{"formula": "CsKLi2Cd2O4", "sg": "Cm", "xc": "BLYP", "ΔE_mix vs. C2/m CsLiCdO₂ and C2/m KLiCdO₂ [meV per atom]": 9.858}